| Compound | Symmetry | Theory | Remark | Result |
|---|---|---|---|---|
| intermetallic Ta2Ni3Ir | R-3m | vdW-DF-C09 | doubtful: the average over energy may be far from the value at the Fermi level itself, and can even change the other way | electronic DOS in a window of about ±0.2 eV centered on the Fermi energy 1.066 states/eV per atom |
| sodium copper selenide NaCuSe | Cmcm | DD-PBE0 | - | calculated bandgap 2.68 eV |
| Ti2PtPdCu2Al2 | P-4m2 | LDA | doubtful: it includes the strain energy of another functional's geometry | formation energy -0.67 eV per atom |
| cesium rubidium gold arsenide CsRb2Au3As2 | R-3m | PBEsol+D3 | doubtful | average electron effective mass 0.35 m0 |